Compound  Symmetry  Case  Theory  Remark  Result
ordered Sr0.5Ca0.5Cu  Fm-3m  -  DFT-LDA  -  density of states N(E) averaged over approximately E_F ± 0.2 eV 0.723 states/eV per atom; average v_F 5.519 10⁵ m/s
HfMoSe3Te  P3m1  on the lattice of TiMoSe3Te  r2SCAN+rVV10  -  density of states N(E) averaged over approximately E_F ± 0.2 eV 0.206 states/eV per atom
TiNiCuAl  F-43m  at 4 GPa  rMS-RPBEl  -  density of states N(E) averaged over approximately E_F ± 0.2 eV 0.496 states/eV per atom; average v_F 3.391 10⁵ m/s
indium gallium germanide InGa2Ge  R-3m  -  DFT (PBEsol)  -  density of states N(E) averaged over approximately E_F ± 0.2 eV 0.426 states/eV per atom; average v_F 11.29 10⁵ m/s; stiffness matrix element C11 66.63 GPa; stiffness matrix element C12 55.90 GPa; stiffness matrix element C13 47.13 GPa; stiffness matrix element C33 67.13 GPa
ruthenium boride RuB  P-6m2  -  HSE06 hybrid DFT  -  density of states N(E) averaged over approximately E_F ± 0.2 eV 0.184 states/eV per atom; average v_F 9.623 10⁵ m/s
CrMo3Ru2  R-3m  -  HISS  doubtful  density of states N(E) averaged over approximately E_F ± 0.2 eV 0.498 states/eV per atom
tantalum vanadium carbide Ta3VC2  Pm  cell parameters taken from Ta3NbC2  r2SCAN meta-GGA  -  density of states N(E) averaged over approximately E_F ± 0.2 eV 0.323 states/eV per atom; Drude plasma energy ħω_p averaged over directions 3.093 eV; (ρλ)_avg over directions 23.16 10⁻¹⁶ Ω m²
ytterbium copper silicide YbCu2Si2  I4/mmm  -  r2SCAN+rVV10  doubtful: the average over energy may be far from the value at the Fermi level itself, and can even change the other way  density of states N(E) averaged over approximately E_F ± 0.2 eV 1.135 states/eV per atom
Mn-Os-Al compound MnOsAl  P4/nmm  uniaxial strain ∥ [100]: +2%  DFT (PBEsol)  -  density of states N(E) averaged over approximately E_F ± 0.2 eV 0.878 states/eV per atom; ΔE vs. the undeformed cell 3.718 meV atom⁻¹; applied uniaxial stress (σ > 0 for tension) 4.941 GPa
rhombohedral Bi  R-3m  +3% uniaxial strain along [1-100]  BEEF-vdW  -  density of states N(E) averaged over approximately E_F ± 0.2 eV 0.112 states/eV per atom; ΔE vs. the undeformed cell 4.055 meV atom⁻¹; applied uniaxial stress (σ > 0 for tension) 0.856 GPa
Hf-Nb compound HfNb2  P-62m  -  r2SCAN meta-GGA  -  density of states N(E) averaged over approximately E_F ± 0.2 eV 1.388 states/eV per atom
molybdenum tin carbide Mo2SnC  P-6m2  cell parameters taken from Mo2GaC  HSE06 hybrid DFT  -  density of states N(E) averaged over approximately E_F ± 0.2 eV 0.577 states/eV per atom; average v_F 5.515 10⁵ m/s
Pd-Al compound PdAl  P213  +2% biaxial strain parallel to (001)  HSEsol  -  density of states N(E) averaged over approximately E_F ± 0.2 eV 0.210 states/eV per atom; ΔE vs. the undeformed cell 10.36 meV atom⁻¹; ⟨σ_∥⟩ (tension positive) 5.637 GPa
Pt-Au-In compound PtAu2In  P4/mmm  -  r2SCAN meta-GGA  -  density of states N(E) averaged over approximately E_F ± 0.2 eV 0.450 states/eV per atom; average v_F 7.095 10⁵ m/s; Drude plasma energy ħω_p averaged over directions 6.665 eV; in-plane Drude plasma frequency 7.106 eV; c-axis unscreened plasma energy 5.682 eV; (ρλ)_avg over directions 9.505 10⁻¹⁶ Ω m²
Mg-Co-Sn compound Mg2CoSn  P63/mmc  uniaxial strain ∥ [11-20]: +2%  r2SCAN+rVV10  -  density of states N(E) averaged over approximately E_F ± 0.2 eV 0.573 states/eV per atom; ΔE vs. the undeformed cell 3.107 meV atom⁻¹; applied uniaxial stress (σ > 0 for tension) 2.563 GPa
strontium iridium silicide SrIrSi  P4/nmm  -  TPSS  -  density of states N(E) averaged over approximately E_F ± 0.2 eV 0.526 states/eV per atom
Ca-Ti-Ga compound CaTi2Ga4  I4/mmm  -  HSE06 hybrid DFT  doubtful: the average over energy may be far from the value at the Fermi level itself, and can even change the other way  density of states N(E) averaged over approximately E_F ± 0.2 eV 0.596 states/eV per atom
Mg6Al2N  Fm-3m  on the lattice of Mg6Ga2N  DFT (PBEsol)  -  density of states N(E) averaged over approximately E_F ± 0.2 eV 0.434 states/eV per atom
In-Sn compound InSn  C2/m  -  WC  -  density of states N(E) averaged over approximately E_F ± 0.2 eV 0.457 states/eV per atom; average v_F 13.12 10⁵ m/s
Ba-Ag compound BaAg2  P6/mmm  -  mBEEF  -  density of states N(E) averaged over approximately E_F ± 0.2 eV 0.379 states/eV per atom; average v_F 6.336 10⁵ m/s
ScRu2P2  I4/mmm  -  r2SCAN meta-GGA  -  density of states N(E) averaged over approximately E_F ± 0.2 eV 0.362 states/eV per atom; Drude plasma energy ħω_p averaged over directions 4.412 eV; in-plane Drude plasma frequency 3.899 eV; c-axis unscreened plasma energy 5.291 eV; (ρλ)_avg over directions 15.06 10⁻¹⁶ Ω m²; (ρλ)_ab 17.97 10⁻¹⁶ Ω m²
BaScCu2Ge2  P-3m1  -  DFT-LDA  -  density of states N(E) averaged over approximately E_F ± 0.2 eV 0.411 states/eV per atom
MoTi3C2Si2  Pmm2  -  optB86b-vdW  -  density of states N(E) averaged over approximately E_F ± 0.2 eV 0.577 states/eV per atom
Hg-Ni compound HgNi  Pm-3m  cell parameters taken from AuNi  WC  -  density of states N(E) averaged over approximately E_F ± 0.2 eV 0.559 states/eV per atom; average v_F 5.920 10⁵ m/s; maximum atom-resolved spin moment 0.000 μB
HfZrCN  R3m  -  DFT (PBEsol)  -  density of states N(E) averaged over approximately E_F ± 0.2 eV 0.241 states/eV per atom; average v_F 8.536 10⁵ m/s; Drude plasma energy ħω_p averaged over directions 6.641 eV; in-plane Drude plasma frequency 6.687 eV; c-axis unscreened plasma energy 6.549 eV; (ρλ)_avg over directions 10.36 10⁻¹⁶ Ω m²
Rh-Pt-Al compound Rh3PtAl4  Pmmm  3 GPa  DFT (PBEsol)  -  density of states N(E) averaged over approximately E_F ± 0.2 eV 0.266 states/eV per atom
yttrium indium sulfide Y2InS  R-3m  -  HSE06 hybrid DFT  -  density of states N(E) averaged over approximately E_F ± 0.2 eV 0.391 states/eV per atom
zirconium niobium titanium nitride ZrNbTi2N4  Pmm2  -  r2SCAN meta-GGA  -  density of states N(E) averaged over approximately E_F ± 0.2 eV 0.443 states/eV per atom
tin cadmium sulfide SnCdS2  P-3m1  cell parameters taken from SnHgS2  rSCAN  -  density of states N(E) averaged over approximately E_F ± 0.2 eV 0.207 states/eV per atom; average v_F 4.117 10⁵ m/s
palladium nickel copper silicide PdNiCuSi  I-4m2  -  rMS-RPBEl  -  density of states N(E) averaged over approximately E_F ± 0.2 eV 0.392 states/eV per atom; average v_F 6.474 10⁵ m/s
titanium vanadium germanide TiVGe  P4/nmm  [001]–[110] shear strain: +1.2%  SG4  -  density of states N(E) averaged over approximately E_F ± 0.2 eV 0.542 states/eV per atom; ΔE vs. the undeformed cell 0.618 meV atom⁻¹; shear stress 1.108 GPa
W-Ru compound WRu3  P63/mmc  -  r2SCAN meta-GGA  -  density of states N(E) averaged over approximately E_F ± 0.2 eV 0.980 states/eV per atom